First-principles data

CuPt-ordered InSb0.5As0.5, (11-20) face, 4.4 Å film / DFT-HSE06 / ionisation energy: 5.31 eV
thallium gallium sulfide (TlGaS2) (No. 156), two-dimensional structure, 1 layer / PBE+D3(BJ) (remark: doubtful) / ionisation energy: 6.54 eV
4H-SnS2 (P63mc), sheet, 2 layers / PBE+D3(BJ) / ionisation energy: 6.72 eV [expt.: SnS2 (P-3m1): ionisation energy = 6.44 eV (single crystal, 300 K, slight surface contamination, possible band bending, XPS)]
ordered W0.5Mo0.5Se2 (No. 59), two-dimensional structure, 1 layer / DFT-HSE06 / ionisation energy: 5.59 eV